crystal & space group & case & method & remark & result \\
\hline
Ca2Mg(CO3)3 & P31c & - & r2SCAN & - & distance to the convex hull 12 meV/atom; crystal binding energy relative to isolated atoms 5.97 eV/atom; calculated density 2.80 g/cm³ \\
Na2Ca3Si3O10 & C2/c & at 300 K & r2SCAN & - & κ_lat 4.2 W/m-K; lattice thermal conductivity κ_pure of isotopically pure material 4.2 W/m-K; κ_ph with boundary scattering for 100 nm grains 3.1 W/m-K; lattice thermal diffusivity 1.9 mm²/s; volumetric heat capacity at constant volume 2.24 MJ/(m³ K); heat-capacity-weighted mean anharmonic linewidth relative to frequency (%) 2.0 \\
CuAlTeS & I212121 & - & r2SCAN with spin–orbit coupling & The undoped crystal's own electrons and holes change the coefficient by 10 μV/K or more up to 10¹⁸ per cm³ at 900 K, and the second set's often at heavier doping and lower temperature too. Those values hang on the gap, and on giving electrons and holes the same relaxation time. r2SCAN usually makes a gap too narrow. HSE06 gives these bands a gap of 1.65 eV & intrinsic S at T = 600 K (DOS scattering model) -918 μV K⁻¹; intrinsic S at T = 900 K (DOS scattering model) -620 μV K⁻¹ \\
KNdGeS4 & P21 & - & r2SCAN and r2SCAN+rVV10 & signs depend on the cell's orientation & Pockels tensor component r22 (electronic part) -1.35 pm/V; Pockels tensor component r32 (electronic part) 0.60 pm/V; Pockels tensor component r12 (electronic part) 0.38 pm/V; Pockels tensor component r52 (electronic part) -0.06 pm/V; Pockels tensor component r43 (electronic part) 0.48 pm/V; Pockels tensor component r61 (electronic part) 0.40 pm/V \\